Simulation summary

We ran revTPSS on triclinic RbHSO3 (P-1, triclinic) and found that its theoretical bandgap is 5.2 eV.

We ran PBEsol+D3 on tetragonal ordered Sr0.5Ca0.5MgCu2 (P4/mmm, tetragonal) (1:1 superlattice) and found that its theoretical bandgap is 0.0 eV.

When Rb2AgP (Cmcm) is calculated with HSE06, the theoretical bandgap is 1.8 eV.

We ran HSE06+D3 on a sheet of Sb2S2Te (bilayer, 0° twist, S atop S) and found that its theoretical bandgap is 1.4 eV.

We ran optPBE-vdW on trigonal ScNbCN (P-3m1, trigonal) (4:4 superlattice) and found that its theoretical bandgap is 0.0 eV.

When rhombohedral Ti2Al3Pt3 (R-3m, rhombohedral) (2:2 superlattice) is calculated with HSEsol, the theoretical bandgap is 0.0 eV.

When orthorhombic CsRbCd2SbBi (Pmm2, orthorhombic) (1:1 superlattice) is calculated with HSE06, the theoretical bandgap is 0.0 eV.

We ran HSE06 on tetragonal Cs3Ag2I (P4/mmm, tetragonal) and found that its theoretical bandgap is 0.4 eV.

When monoclinic TiSnSe2S2 (P2/m, monoclinic) (2:2 superlattice) is calculated with HSE06+D3(BJ), the theoretical bandgap is 0.0 eV.

When orthorhombic Pd2AlCu (Pmmm, orthorhombic) (3:3 superlattice) is calculated with HSE06, the theoretical bandgap is 0.0 eV.

We ran LDA on monoclinic ordered In0.5Ga0.5As0.25P0.25Sb0.5 (P2, monoclinic) (1:1 superlattice) and found that its theoretical bandgap is 0.0 eV.

When hexagonal RbInAsH (P6_3mc, hexagonal) is calculated with HSE06, the theoretical bandgap is 1.4 eV.

We ran r2SCAN on cubic TaW (Pm-3m, cubic) and found that its theoretical bandgap is 0.0 eV.

When tetragonal MoCo2Al3 (P4/mmm, tetragonal) is calculated with MGGAC, the theoretical bandgap is 0.0 eV.

We ran HSE06@PBE on a sheet of ordered InSe0.5S0.5 (parallel bilayer, S-on-Se stacking) and found that its theoretical bandgap is 2.0 eV.

We ran HSE06 on rhombohedral Y3Sc3Zn2N2 (R-3m, rhombohedral) (2:2 superlattice) and found that its theoretical bandgap is 0.0 eV.

When orthorhombic Ba2CrWNi2As4 (C222, orthorhombic) (1:1 superlattice) is calculated with PBEsol+DMFT, the theoretical bandgap is 0.0 eV.

When Ta6FeRu (Amm2) (1 + 1 superlattice) is calculated with OFR2, the theoretical bandgap is 0.0 eV.

When a sheet of ZrSeHI is calculated with HSE06+D3, the theoretical bandgap is 2.6 eV.

We ran r2SCAN on monoclinic VPdPt4 (C2/m, monoclinic) and found that its theoretical bandgap is 0.0 eV.

We ran LDA (VWN) on V3Mo3Si2 (R32) (1 + 1 superlattice) and found that its theoretical bandgap is 0.0 eV.

We ran r2SCAN on orthorhombic InAl2PSb2 (Imm2, orthorhombic) and found that its theoretical bandgap is 1.2 eV.

When antiperovskite Sr3SnO (Pm-3m) is calculated with HSE06, the theoretical bandgap is 0.2 eV.

We ran HSE06 on PdCuIn2Bi (P3m1) and found that its theoretical bandgap is 0.0 eV.

When monoclinic Ni2GaSnAl (P2/c, monoclinic) (2:2 superlattice) is calculated with HSE06, the theoretical bandgap is 0.0 eV.

When monoclinic SnPtSSe3 (Cm, monoclinic) is calculated with HSE06+D3(BJ), the theoretical bandgap is 1.2 eV.

We ran OFR2 on tetragonal HgGeBiSb (P-4, tetragonal) (2:2 superlattice) and found that its theoretical bandgap is 0.0 eV.

When rhombohedral CaTlSeBr (R3m, rhombohedral) is calculated with HSE06, the theoretical bandgap is 3.0 eV.

When Zr2SnPt (C2/m) (2 + 2 superlattice) is calculated with HSE12s, the theoretical bandgap is 0.0 eV.

We ran HSE06 on NbPt3 (I4/mmm) and found that its theoretical bandgap is 0.0 eV.

We ran HSE06 on Ag2B (P63/mmc) and found that its theoretical bandgap is 0.0 eV.

When triclinic Zn2SnPbPBi2Sb (P1, triclinic) (1:1 superlattice) is calculated with SCAN+rVV10, the theoretical bandgap is 0.0 eV.